Computed values

Calculations on MgRu2P2 (space group I4/mmm) with r²SCAN yield an E_form of -0.72 eV/atom.
With r²SCAN, we obtain for ThPtGe (space group #216) a calculated minimum direct energy gap of 0.35 eV.
With r2SCAN+rVV10, we obtain for KNbO2 (space group Cm) a magnetic moment per atom of 0.00 μB per atom.
With PBE, we obtain for CaFeO2Cl (space group #12) a magnetic moment per atom of 0.00 μB per atom.